[PBEsol] Mn₃Ni₃AsP₂ [P-6, No. 174], point defect Bi_P (next to 6 Mn and 3 Ni), 16.7% Bi doping: density of states within about 0.4 eV of the Fermi energy = 0.688 states/eV per atom, spin polarisation in the vicinity of the Fermi level = -44.61 %, total spin magnetic moment of the cell = 21.12 μ_B, highest spin moment of any atom = 2.607 μ_B
[LDA] Sn [Cmce, No. 64], point defect Pb_Sn (11-fold site), 12.5% Pb doping: density of states within about 0.4 eV of the Fermi energy = 0.575 states/eV per atom
[PBE] HfZrAl6 [Cmcm]: density of states within about 0.4 eV of the Fermi energy = 0.295 states/eV per atom, formation energy referenced to the Fmmm phases of ZrAl₃ and HfAl₃ = -0.005 meV atom⁻¹
[PBE] Ag₅InSn₂ [Pmm2, No. 25], point defect Ga_Sn (site 2 of 2), 12.5% Ga doping: density of states within about 0.4 eV of the Fermi energy = 0.301 states/eV per atom